DFT results

We ran PET-OMat-S (machine-learned potential) on Co2TaTiSi2 (space group Amm2) (-1.2% biaxial strain parallel to (010)) (remark: without LO-TO splitting) and found that its highest zone-center phonon frequency is 410 cm-1.